At the LDA level, a (001)-oriented surface of TiVSn [I4/mmm, #139] (14.3 Å film) (remark: doubtful: it includes the strain energy of another functional's geometry) shows a surface energy of 1.01 J/m².
At the PBEsol level, a (001)-oriented surface of Y2GaTe [Cmcm, #63] (8.2 Å film) shows a surface energy of 1.14 J/m².
At the r2SCAN level, a (100)-oriented surface of Sc5AsSe5 [C2/m, #12] (17.1 Å film) shows a surface energy of 1.31 J/m².
According to r2SCAN, the (110) surface of K2Pd3Se4 [Fmmm] (8.2 Å film) has a surface energy of 0.78 J/m².